HfZrTi2O8 in Pm, +0.8% biaxial strain in the (001) plane
functional: DFT (PBE)
a: 6.315 Å
b: 3.956 Å
c: 9.225 Å
crystal density: 3.555 g/cm^3
mean nearest-neighbour distance: 1.901 Å
minimum first-shell distance around Hf: 1.963 Å

Rb2InGaSe4 in I-42m
functional: DFT (PBEsol)
electron effective mass m*: 0.21 m_e

TaNbMo3 in Cm, -1% uniaxial strain along [010]
functional: rev-vdW-DF2
mean atomic volume: 16.3 Å³ per atom

hcp Pd in No. 194
functional: DFT (LDA)
remark: doubtful
electronic density of states at the Fermi level N(E_F): 2.362 states/eV per atom